When a single Rh adatom on TiN(111), with a full layer of O in the places of the next N, and H on one O in three is calculated with r2SCAN+rVV10 (remark: a lower site may have been missed; the adatom is metastable, as it's lower once it enters or rearranges the surface; it has partly or wholly broken a bond of the surface; an idealized termination), the shortest interatomic distance to H at the equilibrium adsorption site (lowest in energy) is 1.55 Å, the vertical adatom height in the most favourable adsorption site, referenced to the clean surface's outermost atom is 0.10 Å, the Bader charge at the lowest-energy site is 0.45 e and the abs(μ_spin) on the adatom (Hirshfeld, lowest site) is 0.00 μ_B.
When one Ga atom adsorbed on the (0001) face of Ru whose fcc hollows are saturated with H is calculated with r2SCAN+rVV10, the shortest interatomic distance to H at the equilibrium adsorption site (lowest in energy) is 2.16 Å, the vertical adatom height in the most favourable adsorption site, referenced to the clean surface's outermost atom is 1.43 Å, the Bader charge at the lowest-energy site is 0.46 e and the abs(μ_spin) on the adatom (Hirshfeld, lowest site) is 0.00 μ_B.
When a single Pt adatom on Ge(100)-(2×1), with one H on each dimer atom is calculated with r2SCAN+rVV10 (remark: a lower site may have been missed; the adatom is metastable, as it's lower once it enters or rearranges the surface; it has partly or wholly broken a bond of the surface), the shortest interatomic distance to H at the equilibrium adsorption site (lowest in energy) is 1.57 Å, the vertical adatom height in the most favourable adsorption site, referenced to the clean surface's outermost atom is -1.14 Å, the Bader charge at the lowest-energy site is -0.59 e and the abs(μ_spin) on the adatom (Hirshfeld, lowest site) is 0.00 μ_B.